harmonic transition-state theory on r²SCAN+rVV10//rev-vdW-DF2 gives the reaction MoOCl4* → MoCl4* + O* on Mo(321) precovered with 10.8 O per nm² (1.11 nm² cell) (remark: the same calculation in rev-vdW-DF2 missed its lab check on clean surfaces' barriers; the layer rearranges into a higher form than its reference, and a lower one may exist; the barrier may be far too high, as the top wasn't joined to the reactant; no saddle, as the path falls straight to the products; may be too fast, as any rise to the separated fragments isn't counted) a log10 of the unblocked reaction probability per gas-surface encounter at 300 °C (no blocking by the layer) of 0.0.
harmonic transition-state theory on r²SCAN+rVV10//rev-vdW-DF2 predicts that the reaction Ru(PhEt)(chd)* → Ru(cyclo[C(CHCH3)CHCHCHCHCH])(chd)* + H* on Ru(0001) precovered with 3.8 NH per nm² (1.59 nm² cell, PhEt: ethylbenzene, chd: 1,3-cyclohexadiene) (remark: the same calculation in rev-vdW-DF2 missed its lab check on clean surfaces' barriers; any barrier to entering the layer is left out; may be too fast, as any rise to the separated fragments isn't counted) has a log10 of the unblocked reaction probability per gas-surface encounter at 300 °C (no blocking by the layer) of 0.0.
harmonic transition-state theory on RPBE//rev-vdW-DF2 gives the reaction Rh(C2H4)2(Cp)* → Rh(C2H4)(Cp)* + C2H4* on Rh(111) precovered with 1.3 (Cp) per nm² (surface cell area 1.57 nm²) (remark: any barrier to entering the layer is left out; may be too fast, as any rise to the separated fragments isn't counted) a log10 of the unblocked reaction probability per gas-surface encounter at 300 °C (no blocking by the layer) of -15.6.
harmonic transition-state theory on optB88-vdW//rev-vdW-DF2 predicts that the reaction Ir(MeCp)(chd)* → Ir(chd)* + (MeCp)* on Ir(111) precovered with 3.7 NH per nm² (1.61 nm² cell, chd: 1,3-cyclohexadiene) (remark: the same calculation in rev-vdW-DF2 missed its lab check on clean surfaces' barriers; the search may have missed a lower arrangement of the layer; any barrier to entering the layer is left out; DFT didn't follow the whole path; may be too fast, as any rise to the separated fragments isn't counted) has a log10 of the unblocked reaction probability per gas-surface encounter at 300 °C (no blocking by the layer) of -4.4.
harmonic transition-state theory on rev-vdW-DF2 predicts that MoO$_{2}$Br$_{2}$(a) → MoO$_{2}$Br(a) + Br(a) on Si-terminated t-MoSi$_{2}$(112) predosed to a coverage of 12.1 O atoms/nm² (surface cell area 1.24 nm²) (remark: this method missed its lab check on clean surfaces' barriers; the layer has a lower arrangement that the search missed; the surface itself rearranges; the layer rearranges into a higher form than its reference, and a lower one may exist; may include a further rebuilding of the surface) has a log10 of the unblocked reaction probability per gas-surface encounter at 300 °C (no blocking by the layer) of -10.9.